Simulation summary

With PBEsol, we obtain for Sc substituting for Ta in Ta (Im-3m) (1 in 32) a lattice constant a of 3.287 Å, a mean distance from the doped site to its 8 nearest neighbours of 2.901 Å and a change in volume per atom of 0.481 %.
Calculations on the (110) surface of half-Heusler NbRuSb (F-43m) (8.7 Å film) with r²SCAN yield an electron affinity of 4.08 eV.
Calculations on Ge2SnSiO8 (P1) with HSE06@PBE yield a theoretical band gap of 5.22 eV.
With revPBE, we obtain for a (111) thin film of cobalt (about 10 Å thick, with Pt for the outermost Co) a net magnetic moment of 1.11 μB/atom.
Calculations on a F-on-O substitution in cuprous oxide (Pn-3m) (1 in 8) with r²SCAN+D3(BJ) yield a theoretical gap between filled and empty levels of 0.000 eV.
Calculations on the (110) facet of cubic lutetium dihydride (7.1 Å film) with PBE yield a surface energy of 1.24 J/m2.
Calculations on the neutral Sn vacancy (site 1 of 4) in Sn4SiGe3 (Pm) (32-atom cell) with PBEsol yield a density of states within about 0.4 eV of the Fermi level of 0.287 states/eV per atom.
Calculations on the (11-20) facet of SnGe (R-3m) (8.8 Å film, hydrogen-capped) with PBE yield a distance between the film's outermost nuclei other than H of 6.875 Å and a shortest distance between two atoms other than H of 2.512 Å.
Calculations on the (111) surface of L12 Cu3Au (Pm-3m) (6.6 Å film) with PET-OMAD-S (machine-learned potential) yield a surface energy of 1.39 J/m2.
Calculations on the (010) facet of MoW5 (Cmmm) (13.5 Å film) with LDA (remark: doubtful: it includes the strain energy of another functional's geometry) yield a surface energy of 3.85 J/m2.
With PBE+D3, we obtain for the (001) surface of rock-salt BaSe (Fm-3m) (16.7 Å film) an electron affinity of 2.30 eV. Experiment gives BaSe (cubic, Fm-3m) an electron affinity of 0.95 eV (298 K).
With r²SCAN, we obtain for CoNi2Al3 (P-3m1) a density of states within about 0.4 eV of the Fermi level of 0.601 states/eV per atom.